formula; space group; system; theory; remark; result
Ca4Bi2O9; P-3c1; -; r²SCAN, without spin-orbit coupling, over all directions; -; mean electron effective mass 0.54 m_e
MgPt2Si; P63/mmc; (10-10) surface; r²SCAN; -; surface energy 1.48 J/m2
Co3Ni2Al3; P4/mmm; -; r²SCAN; the magnetic order is undecided; "largest atomic moment 2.18 μB; magnetisation 0.67 T; size of the spin polarisation at Fermi level 48 %; lead of parallel spins over the best other order 1 meV per magnetic atom"
BaCu2GeSe2S2; Ama2; -; r²SCAN; -; bulk modulus 50 GPa
K3Zn2TaTe6; I4/mcm; -; HSE; -; calculated band gap 1.47 eV
MoO3; R3c; temperature: 300; PET-MAD, anharmonic (SCPH), on a structure that the potential relaxed and DFT didn't; -; anharmonicity σ, without zero-point motion, at 300 K by SCPH in a learned potential 0.20
NaCo4Al2Te2; P4/mmm; (0 0 1) face, no spin; r²SCAN; -; surface energy 0.16 J/m2
Sc3In(AsO4)4; P-4m2; (110) surface; r²SCAN; -; surface energy 0.92 J/m2